With PET-MAD-S 1.6 (machine-learned potential), we obtain for a neutral Mg-on-Zn antisite (Mg_{Zn}) in orthorhombic Mg5AuZn2 (space group Fmmm, no. 69) (32-atom simulation cell, with respect to the elemental phases) a defect formation enthalpy ΔHf of 1.0 eV.